F-covered amorphous SiO2 (4.1 F atoms/nm²), ligand transfer F* + Ga(CH3)3 → CH3* + GaF(CH3)2, which hands CH3 to a top Si atom (originally bonded to 3 O and 1 F), cell area 1.45 nm²; r2SCAN+rVV10 (remark: one patch of a glass that a learned potential made; the surface is metastable, as it has a lower form); d(C–Si) of the new bond in the product 1.83 angstrom